DFT results

Crystal  System  Method  Result
gaseous Sb(SH)⁻  doublet, anion of: (sulfanyl)antimony  ωB97X-D3(BJ)  Sb–S interatomic distance 2.451 Å
gaseous SbS2  name: antimony disulfide  ωB97X-D3(BJ)  central atom–ligand distance d(Sb–S) 2.205 Å; θ_S-Sb-S 125 °